Calculated properties

When the band of the bend of CH bonded to two C and Hf (mixed with the C-C stretch of CH bonded to two C and Hf; the highest in wavenumber of 7 such; 2 modes per cell) at the reacting site after the step O-H* + Hf(MeCp)2Me(OMe) → O-Hf(MeCp)Me(OMe)* + MeCpH on low-cristobalite SiO2(101) (single-silanol coverage: 4.9 nm⁻²) (A_cell = 1.6 nm²) is calculated with rev-vdW-DF2 (remark: such values missed their lab check in r2SCAN+rVV10; the product may have lower forms), the ω_harm (intensity-weighted mean) is 1392 cm^-1.